Simulation summary

GGA-PBEsol predicts that FrRbK2Br4 (space group P2/m) has an electron band mass of 0.35 m0.

GGA-PBEsol gives NaGeBiTe3 (space group P3m1) an electron band mass of 0.16 m0.

HISS gives an isolated sheet of HfSnPtSe6 (space group R3) (2 layers) an electron band mass of 1.32 m0.

r2SCAN+SOC gives CdHg2S2Se (space group Cmc2_1) (remark: doubtful: the gap is so narrow that the bands may be inverted) an electron band mass of 0.03 m0.

WC predicts that Cs2CaICl3 (space group Immm) has an electron band mass of 0.40 m0.

r2SCAN+D3(BJ) predicts that SbAsSSe2 (space group Cm) has an electron band mass of 0.19 m0.

GGA-PBEsol predicts that Na3H2I (space group Immm) has an electron band mass of 0.46 m0.

GGA-PBEsol gives SbAsN2O2 (space group P1) an electron band mass of 0.49 m0.

r2SCAN+rVV10 gives Cr2MnZnF8 (space group C2/m) (remark: not the ground state) an electron band mass of 0.70 m0.

r²SCAN gives Cu4Si2Te5Se (space group P1) an electron band mass of 0.09 m0.

rMS-RPBEl predicts that RbAgS3 (space group C2/c) has an electron band mass of 0.63 m0.

SG4 predicts that an isolated sheet of InGeTe3 (space group P-31m) (2 layers) has an electron band mass of 0.08 m0.